A Gd substitutional on Al (Gd_Al) in YAl3N4 [Cm] (an ordered alloy, on the 2a site with 4 N neighbours at a mean 1.96 Å) was studied in r²SCAN, where its Bader charge on Gd for defect charge state q = 0 equals 1.88 e.